First-principles data

Task: estimate the HSE result for the (001) surface of Na3NbSe4 (I-43m) (11.0 Å film).
Answer: surface formation energy 0.2 J m⁻²

Q: What does GGA-PBEsol give for the (111) surface of Ca2Rh6B (Fm-3m) (4.7 Å film)?
A: The surface formation energy is 1.6 J m⁻².

Task: estimate the BEEF-vdW result for the (11-20) surface of TiPd2In (P63/mmc) (8.7 Å film) (remark: doubtful: it includes the strain energy of another functional's geometry).
Answer: surface formation energy 1.4 J m⁻²

Task: estimate the r²SCAN result for the (100) face of Ta4Mo (I4/m) (film thickness 7.3 Å).
Answer: surface formation energy 3.1 J m⁻²